We ran perturbation theory (r²SCAN) on chalcopyrite As₂GeZn (temperature: 600, bands: hse06, carriers: electrons, doping: 19) and found that its electronic permittivity, as AMSET was given it is 13.5.
We ran perturbation theory (r²SCAN) on Ga₄O₉Sr₃ in #2 and found that its electronic permittivity, as AMSET was given it is 3.1.
When cubic antiperovskite BiNSr₃ is calculated with perturbation theory (r²SCAN), the electronic permittivity, as AMSET was given it is 9.3.
When In₆MoO₁₂ in #148 is calculated with perturbation theory (r²SCAN), the electronic permittivity, as AMSET was given it is 5.2.
When Be₂CuGaSe₄ in #121 is calculated with perturbation theory (r²SCAN), the electronic permittivity, as AMSET was given it is 7.0.
When Li2MgGeO4 in Pmn21 is calculated with perturbation theory (r²SCAN), the electronic permittivity, as AMSET was given it is 2.8.
We ran perturbation theory (r²SCAN) on Al₂Cu₂STe₃ in #5 and found that its electronic permittivity, as AMSET was given it is 8.1.
When CN₂Zn in #122 is calculated with perturbation theory (r²SCAN), the electronic permittivity, as AMSET was given it is 3.5.
When SeTe₂Zn₃ in #9 is calculated with perturbation theory (r²SCAN), the electronic permittivity, as AMSET was given it is 7.4.
When GeLaSe₃ in #14 is calculated with perturbation theory (r²SCAN), the electronic permittivity, as AMSET was given it is 7.7.
When 1T-S₂Zr in #164 (temperature: 600, bands: hse06, carriers: holes, doping: 19) is calculated with perturbation theory (r²SCAN), the electronic permittivity, as AMSET was given it is 8.1.
We ran perturbation theory (r²SCAN) on CdHg₂MgS₄ in #121 and found that its electronic permittivity, as AMSET was given it is 6.2.